Simulation summary

Compound	System	Method	Remark	Thermodynamically stable charge state with E_F at the valence band maximum of amorphous ZrO2 [e]	Charge state of lowest formation energy at the conduction band minimum of amorphous ZrO2 [e]
interstitial O near the a-ZrO2/a-Al2O3 interface	0.9 Å from interface 1 in a-Al2O3, coordinated by 2 Al and 1 Zr in the +2 charge state and by 3 Al in the -2 charge state	r2SCAN	one site in one model; shallow levels aren't counted; the defect moves or rebonds away from this site; its depth differs with its charge	2	-2
oxygen vacancy near the a-ZrO2/a-SiO2 interface	0.3 Å deep in the a-SiO2 layer measured from interface 2, bonded to 1 Si and 2 Zr	r2SCAN	one site in one model; shallow levels aren't counted; includes a wider rearrangement of the stack	2	0.00